Al$_{7}$BN$_{8}$ (No. 8), Pt substituting for Al, an ordered alloy, on the 4b site with 4 N neighbours at a mean 1.90 Å by r2SCAN -> d$_{min}$(Pt–N), q = +2 2.00 Å, displacement of Pt from the lattice site in charge state +2 0.51 Å, d$_{min}$(Pt–N), q = +1 2.09 Å, displacement of Pt from the lattice site in charge state +1 0.48 Å, d$_{min}$(Pt–N), q = 0 2.09 Å, displacement of Pt from the lattice site in charge state 0 0.54 Å